Computed values

compound, space group, case, method, remark, net magnetic moment μ [μ_B/atom], experiment
iron dinitride (FeN₂), Pnnm, -, SCAN+rVV10, doubtful: it relaxed to a cell whose proportions differ from the given one's by over 8%, 0.60, -
intermetallic LaFeCo₂, R3̄m, -, HSE06, -, 1.48, -
Sr2RuAlO6, Fm-3m, "+1.5% biaxial strain in the (001) plane, other dimensions held", r2SCAN, not the ground state, 0.30, -
intermetallic NbCo₃, Fmmm, -, MS0, -, 0.84, "NbCo3 (C15, Fd-3m): saturation moment per atom 0.128 μB"
nickel platinum oxide (NiPtO₃), R3̄, -, LAK, -, 0.00, -
intermetallic Zr₂TiMnAl₃, P6mm, -, PBEsol, -, 0.20, -
strontium manganese fluoride (SrMnF₆), R3̄m, -, N12, -, 0.38, -
GdTeSe₂O, P4/nmm, -, r2SCAN, -, 1.40, -
Ba₂CrTeO₆, Fm3̄m, -, HSEsol, -, 0.40, -
lithium iron bromide (LiFeBr₄), I4̄, -, AM05, -, 0.83, -
MnZn3Te4, P-42m, -1.6% biaxial strain in the (110) plane, vdW-DF2, -, 0.00, -
intermetallic NiIr₃, Pm3̄m, -, HSE06, doubtful, 0.81, -